{"compound": "TiTaAl4", "space_group": "Amm2", "method": "LDA", "N(E) within ~0.2 eV of EF [states/eV per atom]": 0.409}
{"compound": "PdTa2S4Se2", "space_group": "Cm", "system": "2D sheet, 2-layer slab", "method": "r2SCAN+rVV10", "N(E) within ~0.2 eV of EF [states/eV per atom]": 0.143}
{"compound": "Ta2C", "system": "(10-10) film, about 8 Å thick, with Nb for the outermost Ta", "method": "PBE", "N(E) within ~0.2 eV of EF [states/eV per atom]": 0.786}
{"compound": "ThCr2Si2-type BaRh2As2", "space_group": "I4/mmm", "system": "(101)-oriented surface, t_film = 3.8 Å", "method": "r2SCAN+rVV10", "N(E) within ~0.2 eV of EF [states/eV per atom]": 1.083}
{"compound": "TaW", "space_group": "Cmmm", "system": "(100)-oriented surface, t_film = 4.9 Å", "method": "PBEsol", "N(E) within ~0.2 eV of EF [states/eV per atom]": 1.332}
{"compound": "TiZr", "system": "(100) film, about 8 Å thick ({11-20} on the underlying hexagonal axes)", "method": "RPBE", "N(E) within ~0.2 eV of EF [states/eV per atom]": 1.263}
{"compound": "NbMoS4", "space_group": "Cm", "system": "2D sheet, 3-layer slab", "method": "PBEsol", "N(E) within ~0.2 eV of EF [states/eV per atom]": 0.498}
{"compound": "ordered InP0.5As0.5", "system": "slab cut parallel to the (11-20) plane, slab thickness ca. 10 Å, Miller indices {110} referred to the underlying cubic lattice", "method": "PW91", "N(E) within ~0.2 eV of EF [states/eV per atom]": 0.552}